Calculated properties

titanite-type CaSi2O5 [C2/c]
functional: PBE0
calculated E_gap: 7.7 eV

CdCeCsSe₃ [Cmcm, #63]
functional: AM05
calculated E_gap: 0.0 eV
expt.: band gap = 2.4 eV (orthorhombic)